Computed values

Si: silicon with 3 As added and 2 Si removed, in charge state +2, structure f820eb by PBEsol → E_rel (start = 0) -0.52 eV